According to DFT (r2SCAN), hexagonal HfP₄V₆ [#187] has a logarithmic volume derivative of the magnetic moment of 6.35 and a bulk modulus of 184 GPa.
According to DFT (r2SCAN), V2MoPt [P4/mmm] has a logarithmic volume derivative of the magnetic moment of 3.32 and a bulk modulus of 213 GPa.